| formula | symmetry | case | method | remark | result |
|---|---|---|---|---|---|
| Mo3S4 | R-3, #148 | -2.25% [1-100] uniaxial strain | DFT (r2SCAN) | - | E_strained − E_unstrained 2.516 meV per atom; uniaxial stress (+ tensile, − compressive) -1.723 GPa |
| YbCl2 | P-3m1, #164 | - | r2SCAN+D3(BJ) | doubtful: two programs disagree under rVV10 | calculated energy gap 1.06 eV |